First-principles data

With r²SCAN, we obtain for Chevrel-phase PuMo₆Se₈ [R-3, rhombohedral] a highest spin moment in any atom-centred sphere of 4.93 μ_B. Calculations on YAt₂Br [C2/m, monoclinic] with r2SCAN+rVV10 yield a hole DOS mass mdh of 0.97 mₑ, an effective density of states for holes at T = 300 K of 2.4e+19 per cm³ and an energy separation between the two highest valence bands of 0.53 eV. Calculations on C₁₂H₁₂CuN₂O₈ [P-1, triclinic] with r2SCAN+rVV10 yield a convex hull distance ΔE_hull of 163 meV atom⁻¹, an energy of cohesion of 5.03 eV per atom and a density of 1.96 g/cc. With HSE, we obtain for CsGaNpBr6 [P312] a theoretical smallest direct band-gap energy Eg,dir of 1.97 eV.